DFT results

Compound  Symmetry  Case  Theory  Remark  Total magnetic moment per atom [μ_B/atom]  experiment
face-centered cubic nickel  -  -  MS2  -  0.74  saturation moment per atom = 0.6 μB (bulk value)
rhombohedral Cs₄HgNi₃F₁₂  No. 166  -  HSE03  -  0.30  -
FePtNi  P3m1  +1% biaxial strain in the (0001) plane  optB86b-vdW  -  1.25  -
cubic perovskite bismuth iron oxide  -  -  revPBE  -  0.58  BiFeO3 (perovskite): saturation moment per atom = 0.01 μB (in a saturating field, 5 K, weak ferromagnetism of canted antiferromagnet, epitaxial film, SQUID magnetometry)
cubic Ba₂LaFeO₆  No. 225  -  PBEsol+U  -  0.30  -
hexagonal KNiZn₃F₉  No. 188  -  r²SCAN  -  0.14  -
K2Mn2Ge2O7  P-31m  -  PBE+U  -  0.00  -
CrFe2B3  Amm2  -  GGA-PBE  -  0.61  -
C14 Laves phase NbFe₂  -  +1% biaxial strain in the (0001) plane  RPBE  -  0.98  -
monoclinic TiV₂NbO₈  No. 6  -  r²SCAN  -  0.24  -
monoclinic RuCoSn₂  No. 4  -0.5% biaxial strain in the (010) plane  GGA-PBE  -  0.26  -
cubic Gd₄Co₇Ge₆  No. 229  -  PBE+U  -  1.71  -
triclinic NaMnO₂ (sodium manganese(III) oxide)  No. 2  -3% biaxial strain in the (001) plane  GGA-PBEsol  -  0.00  -
trigonal V₃S₄Se₂  No. 164  -  r²SCAN  -  0.34  -
tetragonal Ti₂V₂Mn₂FeCo  No. 99  -  GGA-PBEsol  -  0.08  -
RuCoNi2  Cc  +2.4% uniaxial strain along [100], other dimensions held  r²SCAN  -  1.04  -
FeNbTe2Se2  P-6m2  -  rVV10  -  0.27  -
VHfCN  P4/mmm  -2% biaxial strain in the (001) plane  GGA-PBE  doubtful  0.05  -
FeNbS4  P-6m2  +3% biaxial strain in the (0001) plane  rev-vdW-DF2  -  0.27  -
tetragonal MnFeAl₄O₈  No. 119  -  PBE+U  -  0.07  -
rocksalt nickelous oxide  -  +1.6% biaxial strain in the (110) plane  LDA  not the ground state  0.00  -
trigonal VSnTe₄  No. 156  spins ferromagnetic  LDA  -  0.24  -
Ruddlesden–Popper dipotassium nickel tetrafluoride  -  -  PBEsol+U  -  0.29  -
orthorhombic Cr₄Hf₂Si₅  No. 72  -  GGA-PBE  -  0.00  -
trigonal CoAuCu  No. 156  at 5 GPa  rSCAN  -  0.00  -
orthorhombic Fe₂RuPd₂Ni₃  No. 25  +0.75% biaxial strain in the (010) plane  PW91  -  1.22  -
hexagonal Sc₃Co₁₃B₂  No. 191  -  GGA-PBE  -  0.79  -
fcc cobalt metal  -  -  r²SCAN  -  1.85  saturation moment per atom = 1.7 μB (fcc, bulk phase value)
monoclinic NiWO₄ (nickel tungsten oxide)  No. 13  +3% uniaxial strain along [100], other dimensions held  LDA+U  not the ground state  0.33  -
tetragonal MnCoNi₆  No. 123  -1.6% biaxial strain in the (001) plane  AM05  -  1.08  -
monoclinic V₆O₁₃ (hexavanadium tridecaoxide)  No. 12  -  HSE03  -  0.21  -
tetragonal RbMnTe₂  No. 119  +3% biaxial strain in the (001) plane, other dimensions held  GGA-PBE  -  1.00  -